Computed values

compound	space group	case	theory	remark	result	measured
CuHg2GaS4	No. 82	indium on the mercury site (In(Hg)) (site 1 of 2), 1-in-8 replacement	r2SCAN	-	lattice parameter a 5.697 Å; lattice parameter c 10.95 Å; mean dopant–neighbour distance over the 4 closest atoms 2.523 Å; change in average atomic volume 1.032 %	-
Ni4Bi2Sb2As3P	No. 1	-	HSE06	doubtful: it includes the strain energy of another functional's geometry	formation energy per atom -0.20 eV atom⁻¹	-
Mg3Y3Cu2Ga	P31m	neutral Ga-on-Mg antisite, 27-atom cell, from the pure elements	PBEsol	-	defect formation energy -0.83 eV	-
CaLa2Pd	-	thin (100)-oriented layer, around 11 Å in thickness, indices relative to the ordered structure's axes, outermost Ca exchanged for Ba	r2SCAN	-	E_vac − EF 2.48 eV	-
SrPd3Ga	P4/nmm	-	r2SCAN	doubtful	extinction coefficient at 589 nm 3.283	-
BaMg2As2O8	No. 148	molybdenum on the arsenic site (Mo(As)), 1-in-8 replacement	r2SCAN+D3(BJ)-ATM	-	calculated max. energy gap near EF 3.907 eV; calculated HOMO-LUMO energy gap ΔEHL 0.000 eV	-
Zr4Ru	I4/m	(100) surface, 11.7 Å film	v2-sregTM	-	E_vac − EF 3.67 eV	-
SiO2(001) surface	No. 14	d_slab = 4.1 Å	optB86b-vdW	doubtful: it includes the strain energy of another functional's geometry	surface energy per unit area 0.66 J/m2	SiO2 (phase not stated): mean surface energy = 0.287 J/m²
TiMnCu4In2	No. 123	-	PBEsol+DMFT	-	max. long-lived d moment (PM state) 3.568 μB; maximum equal-time d-shell moment 3.690 μB	-
KTaS5	No. 14	neutral vacancy on the sulfur sublattice (V(S)) (site 5 of 10), 56-atom cell, μi = μi(pure element)	TM	doubtful: it includes the strain energy of another functional's geometry	defect formation energy 0.83 eV	-
Sc4AuSe3(110) surface	No. 13	d_slab = 9.8 Å	HISS	-	calculated band gap Eg 0.00 eV	-
PdPtCo2Ge2	P4mm	neutral Ge-on-Co antisite, 24-atom cell, from the pure elements	r2SCAN+rVV10	-	defect formation energy 0.54 eV	-
La4BiAsSe2	No. 10	neutral native lanthanum interstitial (La(i)), 32-atom cell, μi = μi(pure element)	PET-MAD-S 1.6 (machine-learned potential)	-	defect formation energy 3.58 eV	-
Pd2AuSn4	No. 166	-	r2SCAN	-	lattice parameter a 4.369 Å; lattice parameter c 27.89 Å; density 9.559 g/cc; mean NN distance 2.754 Å; shortest interatomic distance d_min 2.701 Å	-
PtZn7	No. 225	gallium on the platinum site (Ga(Pt)), 1-in-4 replacement	r2SCAN	-	mean density of states in a window of roughly ±0.4 eV centred on EF 0.284 states/eV per atom	-
Sc4Zn(101) surface	No. 139	d_slab = 9.6 Å	HSE06	-	E_vac − EF 3.04 eV	-